Calculated properties

the gas-phase oxidative addition RhCl(CO) + Si2H6 → Rh(SiH3)2Cl(CO) | ωB97M-V on a saddle from the learned potential OrbMol-v2 (remark: not checked against measurements; DFT didn't confirm this saddle) | transition-state electronic energy relative to the separated reactants (triplet path, step 2 of 2): -35.8 kJ/mol